Calculated properties

When B6 Ir1 Mn22 (Fm-3m) is calculated with r²SCAN, the volume is 11.3 Å³/atom.
We ran r²SCAN on Ga1 Mn4 Sb1 (P-6m2) and found that its shear modulus is 37 GPa and its Young's modulus is 96 GPa.
We ran r2SCAN+rVV10 on Cr2 Se5 Sn1 (P21/m) (remark: the magnetic order is undecided) and found that its largest atomic moment is 3.09 μB, its magnetisation is 0.39 T, its size of the spin polarisation at Fermi level is 100 % and its lead of parallel spins over the best other order is 0.0 meV per magnetic atom.
When In1 Sn1 V6 (P4/mmm) is calculated with r²SCAN, the volume is 15.7 Å³/atom.